Relaxed structures from a DFT study of Ga at the (11-21)[1-100] symmetric tilt grain boundary in hcp Ru

They can include metastable forms and reference structures, such as a clean host or a free molecule. Learned potentials proposed many of the starting structures, and made any amorphous part.

A periodic cell (GaRu159), relaxed in r2SCAN with the first 28 atoms held:
160
Lattice="9.3673 0 0 -4.6836 8.9433 0 0 0 25.8807" pbc="T T T"
Ru 2.342 2.517 0
Ru 7.025 2.517 0
Ru 0 6.989 0
Ru 4.684 6.989 0
Ru 1.033 0.376 0.723
Ru 5.717 0.376 0.723
Ru -1.309 4.848 0.723
Ru 3.375 4.848 0.723
Ru 0.158 2.822 1.337
Ru 4.842 2.822 1.337
Ru -2.184 7.294 1.337
Ru 2.5 7.294 1.337
Ru 3.35 0.806 1.944
Ru 8.034 0.806 1.944
Ru 1.008 5.278 1.944
Ru 5.692 5.278 1.944
Ru 1.333 0.806 23.937
Ru 6.017 0.806 23.937
Ru -1.008 5.278 23.937
Ru 3.675 5.278 23.937
Ru -0.158 2.822 24.543
Ru 4.526 2.822 24.543
Ru -2.5 7.294 24.543
Ru 2.184 7.294 24.543
Ru 3.65 0.376 25.157
Ru 8.334 0.376 25.157
Ru 1.309 4.848 25.157
Ru 5.992 4.848 25.157
Ru 2.5 3.231 2.607
Ru 7.182 3.231 2.606
Ru 0.158 7.704 2.609
Ru 4.841 7.704 2.607
Ru 0.973 1.206 3.25
Ru 5.656 1.208 3.248
Ru -1.368 5.679 3.248
Ru 3.315 5.68 3.248
Ru 0.193 3.662 3.887
Ru 4.875 3.663 3.887
Ru -2.15 8.134 3.886
Ru 2.534 8.133 3.888
Ru 3.311 1.632 4.539
Ru 7.997 1.635 4.538
Ru 0.97 6.104 4.54
Ru 5.654 6.106 4.54
Ru 2.532 4.078 5.188
Ru 7.216 4.078 5.19
Ru 0.191 8.549 5.189
Ru 4.873 8.551 5.189
Ru 0.974 2.05 5.833
Ru 5.66 2.046 5.833
Ru -1.367 6.522 5.834
Ru 3.318 6.522 5.832
Ru 2.53 0.02 6.483
Ru 7.213 0.019 6.465
Ru 0.19 4.486 6.473
Ru 4.872 4.489 6.469
Ru 3.323 2.461 7.104
Ru 8.003 2.457 7.109
Ru 0.978 6.92 7.108
Ru 5.659 6.929 7.106
Ru 0.193 0.431 7.755
Ru 4.878 0.427 7.75
Ru -2.146 4.893 7.753
Ru 2.536 4.902 7.751
Ru 0.979 2.868 8.406
Ru 5.659 2.878 8.397
Ru -1.365 7.337 8.402
Ru 3.314 7.342 8.409
Ru 2.538 0.835 9.024
Ru 4.884 5.333 9.05
Ru 7.212 0.844 9.076
Ru 0.197 5.317 9.053
Ru -1.349 3.302 9.695
Ru 3.336 3.324 9.691
Ru -3.698 7.772 9.69
Ru 0.987 7.762 9.691
Ru 0.159 1.261 10.322
Ru 4.873 1.255 10.309
Ru -2.186 5.736 10.335
Ru 2.51 5.725 10.35
Ru 1 3.712 10.98
Ru 5.691 3.688 10.986
Ru -1.333 8.138 11.024
Ru 3.346 8.161 11.004
Ga 2.472 1.691 11.593
Ru 7.186 1.685 11.588
Ru 0.164 6.153 11.597
Ru 4.857 6.18 11.593
Ru -1.281 4.125 12.242
Ru -3.608 8.608 12.242
Ru 1.045 8.586 12.221
Ru 3.447 4.172 12.25
Ru 4.638 1.944 12.93
Ru -0.121 1.954 13.017
Ru -2.365 6.417 12.959
Ru 2.289 6.437 12.975
Ru 1.299 4.059 13.628
Ru 5.979 4.066 13.647
Ru -1.043 8.528 13.668
Ru 3.648 8.53 13.671
Ru 2.164 1.593 14.248
Ru 6.858 1.612 14.247
Ru -0.155 6.085 14.273
Ru 4.513 6.072 14.267
Ru -1.014 3.638 14.905
Ru 3.661 3.622 14.887
Ru -3.368 8.105 14.887
Ru 1.326 8.114 14.898
Ru 4.498 1.212 15.546
Ru -2.518 5.684 15.549
Ru 2.168 5.681 15.54
Ru -0.184 1.21 15.558
Ru 1.357 3.242 16.177
Ru 6.04 3.236 16.176
Ru -0.982 7.709 16.19
Ru 3.7 7.706 16.189
Ru 2.142 0.793 16.813
Ru 6.822 0.795 16.832
Ru -0.198 5.261 16.832
Ru 4.485 5.259 16.824
Ru -0.979 2.823 17.484
Ru 3.706 2.823 17.478
Ru -3.32 7.296 17.483
Ru 1.365 7.295 17.478
Ru -0.197 0.382 18.133
Ru 4.488 0.383 18.128
Ru -2.537 4.855 18.127
Ru 2.148 4.853 18.128
Ru 1.364 2.416 18.769
Ru 6.045 2.419 18.773
Ru -0.979 6.89 18.772
Ru 3.705 6.887 18.773
Ru -0.19 4.453 19.41
Ru 4.493 4.451 19.408
Ru -2.532 8.925 19.408
Ru 2.151 8.924 19.408
Ru -0.977 2.019 20.049
Ru 3.706 2.017 20.046
Ru -3.319 6.489 20.046
Ru 1.364 6.49 20.047
Ru 2.151 4.05 20.691
Ru 6.835 4.051 20.692
Ru -0.192 8.522 20.691
Ru 4.492 8.521 20.69
Ru 1.369 1.611 21.341
Ru 6.054 1.611 21.341
Ru -0.971 6.083 21.342
Ru 3.712 6.082 21.342
Ru -0.192 3.644 21.994
Ru 4.492 3.643 21.994
Ru -2.534 8.115 21.993
Ru 2.15 8.115 21.994
Ru 3.708 1.194 22.632
Ru 8.392 1.193 22.632
Ru 1.367 5.665 22.632
Ru 6.05 5.665 22.632
Ru 2.183 3.222 23.272
Ru 6.867 3.222 23.273
Ru -0.158 7.694 23.273
Ru 4.525 7.693 23.273

A periodic cell (GaRu159), relaxed in r2SCAN with the first 28 atoms held:
160
Lattice="9.3673 0 0 -4.6836 8.9433 0 0 0 25.8807" pbc="T T T"
Ru 2.342 2.517 0
Ru 7.025 2.517 0
Ru 0 6.989 0
Ru 4.684 6.989 0
Ru 1.033 0.376 0.723
Ru 5.717 0.376 0.723
Ru -1.309 4.848 0.723
Ru 3.375 4.848 0.723
Ru 0.158 2.822 1.337
Ru 4.842 2.822 1.337
Ru -2.184 7.294 1.337
Ru 2.5 7.294 1.337
Ru 3.35 0.806 1.944
Ru 8.034 0.806 1.944
Ru 1.008 5.278 1.944
Ru 5.692 5.278 1.944
Ru 1.333 0.806 23.937
Ru 6.017 0.806 23.937
Ru -1.008 5.278 23.937
Ru 3.675 5.278 23.937
Ru -0.158 2.822 24.543
Ru 4.526 2.822 24.543
Ru -2.5 7.294 24.543
Ru 2.184 7.294 24.543
Ru 3.65 0.376 25.157
Ru 8.334 0.376 25.157
Ru 1.309 4.848 25.157
Ru 5.992 4.848 25.157
Ru 2.494 3.225 2.607
Ru 7.178 3.226 2.607
Ru 0.152 7.697 2.607
Ru 4.836 7.697 2.607
Ru 0.968 1.198 3.249
Ru -1.375 5.668 3.249
Ru 3.309 5.668 3.248
Ru 5.651 1.198 3.251
Ru 0.183 3.649 3.887
Ru 4.867 3.652 3.885
Ru -2.158 8.122 3.885
Ru 2.525 8.122 3.886
Ru 3.302 1.618 4.54
Ru 7.986 1.619 4.538
Ru 0.96 6.09 4.539
Ru 5.645 6.091 4.539
Ru 2.519 4.061 5.188
Ru 7.205 4.057 5.189
Ru 0.178 8.53 5.189
Ru 4.86 8.532 5.19
Ru 0.961 2.029 5.832
Ru 5.643 2.027 5.831
Ru -1.381 6.5 5.833
Ru 3.302 6.5 5.834
Ru 0.174 4.466 6.468
Ru 4.855 4.464 6.468
Ru -2.17 8.939 6.47
Ru 2.515 8.941 6.471
Ru 3.3 2.432 7.104
Ru 7.984 2.434 7.126
Ru 0.959 6.9 7.109
Ru 5.643 6.902 7.104
Ru 0.176 0.398 7.748
Ru 4.855 0.391 7.752
Ru -2.171 4.876 7.751
Ru 2.516 4.87 7.756
Ru 0.952 2.842 8.402
Ru 5.636 2.839 8.396
Ru -1.389 7.314 8.405
Ru 3.295 7.309 8.404
Ru 4.859 5.287 9.043
Ru 2.516 0.81 9.061
Ru 7.197 0.805 9.057
Ru 0.174 5.279 9.052
Ru -1.382 3.251 9.668
Ru 3.314 3.26 9.718
Ru -3.727 7.739 9.688
Ru 0.958 7.729 9.69
Ru 0.145 1.23 10.33
Ru 4.826 1.217 10.319
Ru -2.206 5.718 10.341
Ru 2.482 5.709 10.336
Ru 0.997 3.648 10.972
Ru 5.632 3.625 10.951
Ru -1.353 8.107 11.018
Ru 3.341 8.122 11.001
Ru 2.48 1.633 11.623
Ru 0.165 6.122 11.589
Ru 4.844 6.095 11.595
Ru 7.17 1.634 11.654
Ru 3.366 4.093 12.224
Ru -3.673 8.56 12.211
Ru 1.025 8.563 12.214
Ga -1.239 4.095 12.254
Ru 0.021 1.944 12.917
Ru 4.684 1.941 12.921
Ru 2.326 6.43 12.963
Ru -2.359 6.454 12.951
Ru 5.988 4.083 13.595
Ru 1.347 4.097 13.688
Ru -1.015 8.574 13.674
Ru 3.653 8.562 13.667
Ru 2.195 1.654 14.295
Ru 6.883 1.665 14.288
Ru -0.133 6.13 14.267
Ru 4.55 6.127 14.267
Ru -0.988 3.675 14.9
Ru 3.695 3.677 14.874
Ru -3.341 8.137 14.887
Ru 1.341 8.149 14.892
Ru -0.146 1.247 15.543
Ru -2.492 5.715 15.537
Ru 4.539 1.252 15.552
Ru 2.192 5.726 15.557
Ru 1.382 3.275 16.192
Ru 6.067 3.277 16.179
Ru 3.725 7.747 16.188
Ru -0.962 7.751 16.187
Ru 2.162 0.823 16.831
Ru 6.847 0.825 16.83
Ru -0.176 5.304 16.831
Ru 4.509 5.292 16.821
Ru -0.955 2.861 17.466
Ru 3.729 2.857 17.482
Ru -3.299 7.322 17.474
Ru 1.384 7.325 17.481
Ru -0.176 0.412 18.129
Ru 4.507 0.412 18.131
Ru -2.52 4.883 18.126
Ru 2.166 4.882 18.133
Ru 1.381 2.443 18.776
Ru 6.064 2.444 18.769
Ru -0.963 6.915 18.775
Ru 3.723 6.914 18.774
Ru 2.166 0.001 19.411
Ru 6.851 0.004 19.411
Ru -0.176 4.473 19.41
Ru 4.51 4.475 19.411
Ru -0.964 2.037 20.048
Ru 3.72 2.038 20.046
Ru -3.305 6.509 20.045
Ru 1.377 6.51 20.047
Ru 2.162 4.069 20.692
Ru 6.846 4.067 20.69
Ru -0.18 8.54 20.693
Ru 4.504 8.538 20.691
Ru 1.379 1.625 21.34
Ru 6.063 1.626 21.34
Ru -0.963 6.096 21.342
Ru 3.721 6.097 21.342
Ru -0.185 3.655 21.995
Ru 4.498 3.654 21.994
Ru -2.528 8.126 21.994
Ru 2.156 8.127 21.994
Ru 3.714 1.202 22.633
Ru 8.398 1.202 22.631
Ru 1.373 5.673 22.633
Ru 6.056 5.673 22.632
Ru 2.187 3.227 23.274
Ru 6.87 3.227 23.273
Ru -0.156 7.698 23.274
Ru 4.529 7.698 23.274

A periodic cell (GaRu159), relaxed in r2SCAN with the first 28 atoms held:
160
Lattice="9.3673 0 0 -4.6836 8.9433 0 0 0 25.8807" pbc="T T T"
Ru 2.342 2.517 0
Ru 7.025 2.517 0
Ru 0 6.989 0
Ru 4.684 6.989 0
Ru 1.033 0.376 0.723
Ru 5.717 0.376 0.723
Ru -1.309 4.848 0.723
Ru 3.375 4.848 0.723
Ru 0.158 2.822 1.337
Ru 4.842 2.822 1.337
Ru -2.184 7.294 1.337
Ru 2.5 7.294 1.337
Ru 3.35 0.806 1.944
Ru 8.034 0.806 1.944
Ru 1.008 5.278 1.944
Ru 5.692 5.278 1.944
Ru 1.333 0.806 23.937
Ru 6.017 0.806 23.937
Ru -1.008 5.278 23.937
Ru 3.675 5.278 23.937
Ru -0.158 2.822 24.543
Ru 4.526 2.822 24.543
Ru -2.5 7.294 24.543
Ru 2.184 7.294 24.543
Ru 3.65 0.376 25.157
Ru 8.334 0.376 25.157
Ru 1.309 4.848 25.157
Ru 5.992 4.848 25.157
Ru 2.501 3.227 2.607
Ru 7.184 3.227 2.607
Ru 0.159 7.699 2.607
Ru 4.842 7.698 2.608
Ru 0.976 1.2 3.248
Ru 5.66 1.199 3.248
Ru -1.366 5.671 3.248
Ru 3.317 5.671 3.248
Ru 0.195 3.652 3.886
Ru 4.879 3.653 3.886
Ru -2.146 8.125 3.889
Ru 2.537 8.126 3.887
Ru 3.318 1.623 4.538
Ru 8.002 1.622 4.54
Ru 0.976 6.094 4.537
Ru 5.66 6.093 4.539
Ru 2.538 4.065 5.188
Ru 7.222 4.064 5.191
Ru 0.197 8.536 5.19
Ru 4.88 8.535 5.188
Ru 0.982 2.03 5.831
Ru 5.667 2.033 5.833
Ru -1.36 6.503 5.834
Ru 3.325 6.505 5.833
Ru 7.223 0.002 6.472
Ru 0.196 4.472 6.469
Ru 4.881 4.471 6.471
Ru -2.144 8.942 6.468
Ru 3.329 2.434 7.105
Ru 8.012 2.438 7.109
Ru 0.988 6.911 7.106
Ru 5.67 6.91 7.109
Ru 2.545 4.877 7.745
Ru 0.209 0.41 7.768
Ru 4.891 0.406 7.75
Ru -2.138 4.875 7.758
Ru 5.675 2.845 8.406
Ru 0.99 2.855 8.395
Ru -1.354 7.314 8.402
Ru 3.329 7.316 8.396
Ru 2.558 0.814 9.052
Ru 7.242 0.817 9.056
Ru 0.206 5.296 9.054
Ru 4.899 5.287 9.057
Ru -1.349 3.265 9.706
Ru 3.341 3.278 9.679
Ru -3.684 7.737 9.702
Ru 0.999 7.743 9.697
Ru 0.189 1.239 10.305
Ru -2.162 5.706 10.338
Ru 2.515 5.719 10.324
Ru 4.865 1.241 10.353
Ru 1.044 3.674 10.979
Ru 5.72 3.659 11.006
Ru -1.312 8.115 10.984
Ru 3.37 8.139 10.986
Ru 2.574 1.634 11.556
Ru 7.215 1.622 11.627
Ru 0.205 6.099 11.614
Ru 4.852 6.115 11.604
Ru -1.295 4.113 12.235
Ru 3.386 4.097 12.213
Ru -3.602 8.599 12.274
Ru 1.064 8.559 12.255
Ga -0.003 1.974 12.941
Ru 4.683 1.964 12.939
Ru 2.383 6.433 12.923
Ru -2.383 6.434 12.954
Ru 1.29 4.115 13.644
Ru -1.068 8.56 13.624
Ru 3.598 8.598 13.606
Ru 5.976 4.099 13.667
Ru 2.149 1.623 14.252
Ru 6.79 1.635 14.324
Ru -0.21 6.1 14.268
Ru 4.511 6.116 14.278
Ru -1.047 3.675 14.901
Ru 3.644 3.66 14.875
Ru -3.372 8.14 14.894
Ru 1.311 8.117 14.897
Ru 4.499 1.241 15.527
Ru 2.16 5.705 15.543
Ru -0.191 1.239 15.576
Ru -2.516 5.719 15.556
Ru 1.346 3.266 16.174
Ru 6.025 3.279 16.202
Ru -1.001 7.744 16.184
Ru 3.682 7.738 16.179
Ru 2.123 0.817 16.824
Ru 6.807 0.814 16.828
Ru -0.209 5.295 16.827
Ru 4.465 5.286 16.823
Ru 3.69 2.845 17.475
Ru -0.992 2.855 17.485
Ru -3.331 7.317 17.483
Ru 1.352 7.315 17.478
Ru -0.211 0.41 18.113
Ru 4.475 0.406 18.131
Ru -2.547 4.878 18.135
Ru 2.137 4.875 18.122
Ru 1.353 2.439 18.771
Ru 6.037 2.435 18.775
Ru -0.99 6.912 18.774
Ru 3.695 6.911 18.772
Ru 2.142 0.001 19.408
Ru -0.198 4.471 19.412
Ru 4.484 4.47 19.409
Ru 2.142 8.94 19.412
Ru -0.985 2.031 20.049
Ru 3.697 2.034 20.047
Ru -3.328 6.507 20.047
Ru 1.357 6.504 20.045
Ru 2.143 4.065 20.69
Ru 6.828 4.066 20.692
Ru -0.198 8.536 20.69
Ru 4.485 8.536 20.693
Ru 1.364 1.622 21.339
Ru 6.048 1.624 21.342
Ru -0.977 6.095 21.343
Ru 3.706 6.093 21.341
Ru -0.197 3.652 21.994
Ru 4.487 3.652 21.994
Ru -2.539 8.125 21.993
Ru 2.145 8.124 21.991
Ru 3.706 1.2 22.633
Ru 8.389 1.201 22.633
Ru 1.364 5.672 22.633
Ru 6.048 5.672 22.633
Ru 2.181 3.227 23.273
Ru 6.864 3.227 23.273
Ru -0.161 7.698 23.273
Ru 4.522 7.698 23.272

A periodic cell (GaRu159), relaxed in r2SCAN with the first 28 atoms held:
160
Lattice="9.3673 0 0 -4.6836 8.9433 0 0 0 25.8807" pbc="T T T"
Ru 2.342 2.517 0
Ru 7.025 2.517 0
Ru 0 6.989 0
Ru 4.684 6.989 0
Ru 1.033 0.376 0.723
Ru 5.717 0.376 0.723
Ru -1.309 4.848 0.723
Ru 3.375 4.848 0.723
Ru 0.158 2.822 1.337
Ru 4.842 2.822 1.337
Ru -2.184 7.294 1.337
Ru 2.5 7.294 1.337
Ru 3.35 0.806 1.944
Ru 8.034 0.806 1.944
Ru 1.008 5.278 1.944
Ru 5.692 5.278 1.944
Ru 1.333 0.806 23.937
Ru 6.017 0.806 23.937
Ru -1.008 5.278 23.937
Ru 3.675 5.278 23.937
Ru -0.158 2.822 24.543
Ru 4.526 2.822 24.543
Ru -2.5 7.294 24.543
Ru 2.184 7.294 24.543
Ru 3.65 0.376 25.157
Ru 8.334 0.376 25.157
Ru 1.309 4.848 25.157
Ru 5.992 4.848 25.157
Ru 2.498 3.235 2.607
Ru 7.182 3.236 2.605
Ru 0.156 7.709 2.606
Ru 4.839 7.708 2.606
Ru 0.969 1.214 3.249
Ru 5.653 1.212 3.249
Ru -1.371 5.686 3.248
Ru 3.311 5.684 3.249
Ru 0.188 3.668 3.884
Ru 4.871 3.671 3.885
Ru -2.154 8.143 3.888
Ru 2.531 8.142 3.888
Ru 3.308 1.646 4.539
Ru 7.99 1.645 4.538
Ru 0.966 6.115 4.536
Ru 5.649 6.116 4.537
Ru 2.528 4.092 5.191
Ru 7.209 4.089 5.19
Ru 0.183 8.565 5.187
Ru 4.868 8.563 5.187
Ru 0.968 2.065 5.843
Ru 5.654 2.063 5.829
Ru -1.374 6.536 5.834
Ru 3.309 6.532 5.839
Ru 2.523 0.037 6.469
Ru 7.206 0.027 6.47
Ru 0.177 4.509 6.463
Ru 4.864 4.504 6.468
Ru 3.311 2.48 7.112
Ru 7.993 2.476 7.108
Ru 0.97 6.949 7.098
Ru 5.649 6.941 7.104
Ru 0.182 0.444 7.749
Ru -2.159 4.925 7.746
Ru 4.87 0.445 7.756
Ru 2.525 4.916 7.758
Ru 0.97 2.886 8.375
Ru 5.655 2.889 8.422
Ru -1.382 7.38 8.402
Ru 3.306 7.362 8.409
Ru 0.185 5.37 9.033
Ru 2.532 0.87 9.061
Ru 7.21 0.861 9.058
Ru 4.871 5.341 9.053
Ru -1.381 3.321 9.668
Ru 3.33 3.324 9.688
Ru -3.7 7.8 9.675
Ru 0.971 7.784 9.695
Ru 0.15 1.264 10.347
Ru 4.837 1.289 10.342
Ru -2.189 5.771 10.337
Ru 2.499 5.778 10.343
Ga 1.006 3.717 10.96
Ru 5.703 3.719 10.985
Ru -1.344 8.209 11.006
Ru 3.341 8.186 11.003
Ru 2.487 1.73 11.611
Ru 7.208 1.7 11.577
Ru 0.129 6.215 11.579
Ru 4.859 6.207 11.569
Ru -1.234 4.128 12.248
Ru -3.629 8.617 12.236
Ru 1.063 8.623 12.236
Ru 3.562 4.181 12.336
Ru -0.059 1.909 12.996
Ru 4.631 1.929 12.989
Ru -2.388 6.425 12.966
Ru 2.284 6.424 12.959
Ru 1.343 3.998 13.612
Ru 5.987 4.034 13.621
Ru -1.01 8.502 13.682
Ru 3.653 8.501 13.676
Ru -0.146 6.026 14.246
Ru 2.195 1.567 14.265
Ru 6.868 1.584 14.26
Ru 4.52 6.04 14.26
Ru -0.985 3.605 14.895
Ru 3.686 3.603 14.906
Ru -3.353 8.076 14.896
Ru 1.329 8.075 14.891
Ru -2.508 5.653 15.531
Ru 2.173 5.656 15.534
Ru -0.167 1.18 15.559
Ru 4.522 1.183 15.562
Ru 1.369 3.212 16.17
Ru 6.062 3.214 16.185
Ru -0.97 7.677 16.182
Ru 3.712 7.674 16.189
Ru 2.155 0.769 16.834
Ru 6.839 0.768 16.828
Ru -0.189 5.237 16.826
Ru 4.497 5.233 16.83
Ru -0.967 2.801 17.482
Ru 3.719 2.799 17.49
Ru -3.308 7.271 17.478
Ru 1.375 7.271 17.477
Ru -0.183 0.36 18.129
Ru 4.5 0.358 18.132
Ru -2.525 4.836 18.128
Ru 2.157 4.833 18.125
Ru 1.372 2.401 18.77
Ru 6.057 2.399 18.77
Ru -0.97 6.868 18.773
Ru 3.714 6.87 18.774
Ru -0.181 4.435 19.408
Ru 4.502 4.436 19.41
Ru -2.524 8.907 19.409
Ru 2.16 8.906 19.409
Ru -0.97 2.003 20.047
Ru 3.714 2.002 20.047
Ru -3.312 6.475 20.047
Ru 1.372 6.474 20.046
Ru 2.157 4.038 20.691
Ru 6.84 4.037 20.691
Ru -0.185 8.508 20.693
Ru 4.499 8.509 20.694
Ru 1.375 1.6 21.343
Ru 6.059 1.6 21.342
Ru -0.967 6.071 21.342
Ru 3.717 6.072 21.342
Ru -0.187 3.635 21.994
Ru 4.496 3.634 21.995
Ru -2.529 8.106 21.994
Ru 2.154 8.106 21.995
Ru 3.711 1.187 22.632
Ru 8.394 1.187 22.632
Ru 1.369 5.658 22.631
Ru 6.053 5.658 22.632
Ru 2.187 3.217 23.272
Ru 6.87 3.218 23.272
Ru -0.155 7.689 23.272
Ru 4.528 7.689 23.272

A periodic cell (GaRu159), relaxed in r2SCAN with the first 28 atoms held:
160
Lattice="9.3673 0 0 -4.6836 8.9433 0 0 0 25.8807" pbc="T T T"
Ru 2.342 2.517 0
Ru 7.025 2.517 0
Ru 0 6.989 0
Ru 4.684 6.989 0
Ru 1.033 0.376 0.723
Ru 5.717 0.376 0.723
Ru -1.309 4.848 0.723
Ru 3.375 4.848 0.723
Ru 0.158 2.822 1.337
Ru 4.842 2.822 1.337
Ru -2.184 7.294 1.337
Ru 2.5 7.294 1.337
Ru 3.35 0.806 1.944
Ru 8.034 0.806 1.944
Ru 1.008 5.278 1.944
Ru 5.692 5.278 1.944
Ru 1.333 0.806 23.937
Ru 6.017 0.806 23.937
Ru -1.008 5.278 23.937
Ru 3.675 5.278 23.937
Ru -0.158 2.822 24.543
Ru 4.526 2.822 24.543
Ru -2.5 7.294 24.543
Ru 2.184 7.294 24.543
Ru 3.65 0.376 25.157
Ru 8.334 0.376 25.157
Ru 1.309 4.848 25.157
Ru 5.992 4.848 25.157
Ru 2.497 3.229 2.607
Ru 7.182 3.229 2.606
Ru 0.156 7.699 2.607
Ru 4.84 7.7 2.607
Ru 0.972 1.2 3.247
Ru 5.657 1.202 3.246
Ru -1.37 5.674 3.248
Ru 3.314 5.673 3.249
Ru 0.189 3.654 3.884
Ru 4.873 3.657 3.884
Ru -2.151 8.128 3.886
Ru 2.532 8.13 3.884
Ru 3.31 1.624 4.538
Ru 7.992 1.628 4.538
Ru 0.968 6.099 4.535
Ru 5.652 6.099 4.536
Ru 2.529 4.068 5.187
Ru 7.214 4.067 5.191
Ru 0.186 8.543 5.186
Ru 4.871 8.543 5.202
Ru 0.974 2.04 5.832
Ru 5.657 2.041 5.831
Ru -1.37 6.502 5.836
Ru 3.313 6.513 5.832
Ru 2.528 0.008 6.469
Ru 7.209 0.011 6.468
Ru 0.183 4.481 6.463
Ru 4.869 4.472 6.468
Ru 3.316 2.446 7.102
Ru 7.998 2.439 7.109
Ru 0.974 6.915 7.107
Ru 5.659 6.913 7.104
Ru 0.181 0.406 7.739
Ru -2.154 4.886 7.748
Ru 2.536 4.894 7.746
Ru 4.874 0.407 7.765
Ru 0.975 2.885 8.387
Ru 5.651 2.857 8.4
Ru -1.367 7.321 8.398
Ru 3.311 7.318 8.404
Ru 2.553 0.819 9.039
Ru 7.214 0.824 9.042
Ru 4.87 5.294 9.048
Ru 0.198 5.282 9.062
Ru -1.364 3.306 9.691
Ru 3.31 3.28 9.691
Ru -3.701 7.717 9.703
Ru 0.98 7.747 9.693
Ga 0.171 1.258 10.33
Ru 4.829 1.25 10.333
Ru -2.183 5.722 10.333
Ru 2.506 5.723 10.335
Ru 1.017 3.699 10.993
Ru 5.684 3.681 10.983
Ru -1.336 8.132 10.992
Ru 3.347 8.12 11.007
Ru 2.522 1.632 11.606
Ru 7.12 1.685 11.631
Ru 0.16 6.139 11.605
Ru 4.848 6.141 11.607
Ru -1.302 4.124 12.222
Ru 3.384 4.098 12.223
Ru -3.63 8.575 12.244
Ru 1.051 8.565 12.229
Ru 4.734 1.955 12.889
Ru 2.342 6.422 12.941
Ru -0.089 1.945 12.978
Ru -2.347 6.427 12.951
Ru 1.292 4.073 13.642
Ru 5.989 4.092 13.662
Ru 3.633 8.541 13.672
Ru -1.034 8.574 13.655
Ru 2.136 1.624 14.27
Ru 6.868 1.638 14.29
Ru -0.167 6.106 14.278
Ru 4.521 6.104 14.285
Ru 3.666 3.641 14.873
Ru -1.013 3.659 14.9
Ru -3.352 8.118 14.889
Ru 1.322 8.126 14.889
Ru -0.155 1.236 15.545
Ru 2.179 5.698 15.537
Ru 4.509 1.233 15.555
Ru -2.499 5.703 15.554
Ru 1.364 3.262 16.188
Ru 6.042 3.258 16.186
Ru -0.978 7.732 16.188
Ru 3.706 7.731 16.192
Ru 2.147 0.806 16.822
Ru 6.821 0.807 16.832
Ru -0.192 5.282 16.832
Ru 4.486 5.277 16.827
Ru -0.973 2.837 17.479
Ru 3.709 2.841 17.482
Ru -3.316 7.31 17.481
Ru 1.372 7.308 17.479
Ru -0.192 0.397 18.134
Ru 4.493 0.398 18.125
Ru -2.533 4.869 18.131
Ru 2.153 4.867 18.13
Ru 1.366 2.43 18.773
Ru 6.05 2.431 18.775
Ru -0.975 6.903 18.775
Ru 3.709 6.901 18.775
Ru -0.186 4.464 19.412
Ru 4.498 4.463 19.411
Ru -2.53 8.935 19.411
Ru 2.156 8.934 19.409
Ru -0.975 2.028 20.049
Ru 3.709 2.027 20.046
Ru -3.316 6.5 20.049
Ru 1.367 6.5 20.047
Ru 2.153 4.06 20.692
Ru 6.837 4.06 20.692
Ru -0.189 8.531 20.693
Ru 4.494 8.531 20.692
Ru 1.372 1.619 21.342
Ru 6.056 1.618 21.342
Ru -0.969 6.09 21.342
Ru 3.714 6.09 21.343
Ru -0.191 3.649 21.994
Ru 4.493 3.649 21.994
Ru -2.532 8.121 21.994
Ru 2.151 8.12 21.995
Ru 3.71 1.198 22.633
Ru 8.393 1.197 22.633
Ru 1.368 5.669 22.633
Ru 6.052 5.67 22.633
Ru 2.184 3.224 23.273
Ru 6.868 3.225 23.273
Ru -0.158 7.696 23.273
Ru 4.526 7.696 23.274
